Computed values

r2SCAN+rVV10 on rev-vdW-DF2 geometries run on bare W(110) substrate, ordered monolayer of the carboxylic acid C12H24O3 (R-COOH → RCOO* + ½ H2, R = 11-hydroxyundecyl), 3.54 × 10¹⁴ molecules/cm², 1 per cell (remark: not checked against measurements) finished: bare-substrate work function = 5.02 eV
optB88-vdW on rev-vdW-DF2 geometries run on bare Cu(111) substrate, ordered monolayer of the amine C8H19N (R-NH2 → RNH2*, R = octyl), 3.64 × 10¹⁴ molecules/cm², 1 per cell (remark: not checked against measurements; noisy by about 0.05 eV) finished: bare-substrate work function = 5.08 eV
optB88-vdW on rev-vdW-DF2 geometries run on bare Mo(110) substrate, ordered monolayer of the sulfonic acid C8H18O3S (R-SO3H → RSO3* + ½ H2, R = octyl), 4.77 × 10¹⁴ molecules/cm², 1 per cell (remark: not checked against measurements; noisy by about 0.05 eV) finished: bare-substrate work function = 4.84 eV